{"formula": "FePt5", "sg": "P-62m", "case": "(10-10) surface, 4.1 Å film", "xc": "PBEsol+DMFT", "calculated VBM–CBM gap [eV]": 0.00}
{"formula": "hexagonal Ti5Si3", "case": "Fe-on-Si substitution, 1/12 substitution", "xc": "r2SCAN", "length of lattice vector a [Å]": 7.430, "c-axis lattice parameter [Å]": 5.123, "average bond length at the dopant site (11 nearest neighbors) [Å]": 2.652, "change in average atomic volume [%]": -0.381}
{"formula": "Mn-Pt-Cu compound MnPtCu2", "sg": "P4/mmm", "case": "Co-on-Pt substitution, 1/8 substitution", "xc": "PBEsol", "substitutional energy [eV]": 1.08}
{"formula": "ZrS2Br2", "case": "Sb-on-S substitution (site 1 of 2) in a sheet, 8.33% Sb-doped", "xc": "r2SCAN", "remark": "doubtful", "conduction band minimum below the vacuum level [eV]": 5.03}
{"formula": "W2Rh9Zn", "sg": "P4/mmm", "xc": "PBEsol", "bulk modulus [GPa]": 280}
{"formula": "CaNb2Ir2", "sg": "I4/mmm", "xc": "rev-vdW-DF2", "density of states N(E) averaged over approximately E_F ± 0.4 eV [states/eV per atom]": 0.512}
{"formula": "Zr3RuO", "sg": "Cmcm", "case": "(110) surface, 6.3 Å film", "xc": "r2SCAN", "specific surface energy [J m⁻²]": 1.82}
{"formula": "SrPdIn4", "sg": "P21/m", "xc": "HSE06", "density of states N(E) averaged over approximately E_F ± 0.4 eV [states/eV per atom]": 0.344}
{"formula": "Sc-Ta-Cr compound ScTaCr4", "sg": "F-43m", "xc": "r2SCAN+rVV10", "density of states N(E) averaged over approximately E_F ± 0.4 eV [states/eV per atom]": 0.585}
{"formula": "NiBiAsO5", "sg": "P-1", "case": "Co-on-Ni substitution, 1/4 substitution", "xc": "HSE06", "length of lattice vector a [Å]": 5.277, "cell length b [Å]": 6.762, "c-axis lattice parameter [Å]": 6.876, "average bond length at the dopant site (6 nearest neighbors) [Å]": 2.116, "change in average atomic volume [%]": 0.587}
{"formula": "KHO", "sg": "P2_1/c", "case": "Na-on-K substitution, 1/24 substitution", "xc": "PBEsol", "substitutional energy [eV]": 0.27}
{"formula": "Ta6InSn", "sg": "Pm-3", "xc": "optB88-vdW", "density of states N(E) averaged over approximately E_F ± 0.4 eV [states/eV per atom]": 1.159}
{"formula": "Ca4In2Ga2PN3", "sg": "I4mm", "xc": "r2SCAN", "average volume per atom [Å^3/atom]": 19.3}
{"formula": "gold copper gallium oxide (AuCuGa2O4)", "sg": "P-6m2", "case": "(11-20) surface, 7.5-Å-thick slab", "xc": "mBEEF", "remark": "doubtful: it includes the strain energy of another functional's geometry", "specific surface energy [J m⁻²]": 0.96}
{"formula": "CoCu2", "sg": "P-6m2", "xc": "r2SCAN", "enthalpy of formation [eV/atom]": 0.08}
{"formula": "zirconium aluminum silicide (ZrAl2Si)", "sg": "I4/mmm", "xc": "PBEsol", "average volume per atom [Å^3/atom]": 16.5}